Computed values

## LaAg2Al2 in P4/nmm, neutral vacant Ag site (5-fold site), 40-site supercell
DFT-LDA results
electronic density of states near the Fermi level (within about 0.4 eV): 0.618 states/eV per atom

## BeHgZn3Te5 in Imm2, (100) surface, slab thickness = 8.5 Å
HSE06 hybrid DFT results
calculated electronic band gap: 2.03 eV

## IrCu3 in R-3m, (11-20) surface, slab thickness = 3.9 Å
HSE06 hybrid DFT results
remark: doubtful
electronic density of states near the Fermi level (within about 0.2 eV): 0.552 states/eV per atom

## Cu2HgSnSSe3 in Cm, Bi substituting for Se (site 1 of 2), 1/12 substitution
r2SCAN meta-GGA results
lattice parameter a: 8.255 Å
b-axis lattice constant: 8.186 Å
unit-cell edge length c: 7.050 Å
⟨d⟩ from the doped site to its 4 NNs: 2.744 Å
atomic volume change ΔΩ/Ω0: 1.678 %

## AgZnGaSe3 in Cm, (010) surface, 10.0 Å film
r²SCAN+SOC results
ionization energy: 5.78 eV

## monoclinic HfO2 in P21/c, Y substituting for Hf, 12.5% Y
DFT (PBEsol) results
lattice parameter a: 5.173 Å
b-axis lattice constant: 5.169 Å
unit-cell edge length c: 5.282 Å
⟨d⟩ from the doped site to its 7 NNs: 2.256 Å
atomic volume change ΔΩ/Ω0: 2.720 %

## RuCoNi in I4mm, (110) surface, 10.8 Å film
r2SCAN meta-GGA results
magnetization M: 1.27 Bohr magnetons per atom

## Ti5Sb in Cmmm
OFR2 results
remark: doubtful: it includes the strain energy of another functional's geometry
enthalpy of formation: -0.25 eV/atom